First-principles data

Compound, System, Functional, Remark, Energy relative to the bulk monoclinic (P21/c) phase and free H2O at 0 K [meV per cation], Energy of the crystal that it was cut from relative to the bulk monoclinic (P21/c) phase [meV per cation]
free-standing (010) slab of antipolar orthorhombic (Pbca) HfO2 with 6 cation layers, "H2O adsorbed on both surfaces at 2 per 50 Å² each, indexed to lattice parameters 10.0, 5.2 and 5.0 Å", r²SCAN on r²SCAN+rVV10 geometries, not checked against measurements, 160.1, 44.1
isolated slab with 8 metal-atom layers built from bulk ferroelectric Pca21 ZrO2 in the (110) orientation, "polarization along c, H2O adsorbed on both sides, 1 per side per 37 Å² surface cell", one-shot HSE06 on r²SCAN+rVV10 orbitals and geometries, not checked against measurements, 258.4, 62.4
"slab model of the tetragonal Hf0.5Zr0.5O2 (101) surface (P42/nmc, free-standing, 5 cation layers)", "indexed with a = 3.6 Å, b = 3.6 Å, c = 5.2 Å, alternating Hf/Zr layers, coverage of 5 H2O per 45 Å² surface cell on each side", LDA on r²SCAN+rVV10 geometries, not checked against measurements, -209.4, 84.7